{"formula": "Bi2TiO5", "sg": "No. 36", "xc": "an optimally tuned hybrid with spin-orbit coupling", "calculated band gap [eV]": 3.97}
{"formula": "SrGa2P2", "sg": "R-3m", "xc": "hybrid DFT (HSE06)", "calculated band gap [eV]": 0.63}
{"formula": "LiNbO3-type ZnSnO3", "xc": "hybrid DFT (HSE06)", "calculated band gap [eV]": 3.15, "experiment": "band gap = 3.4 eV"}
{"formula": "AgAlTeS", "sg": "No. 9", "xc": "G0W0 with spin-orbit coupling", "calculated band gap [eV]": 2.66}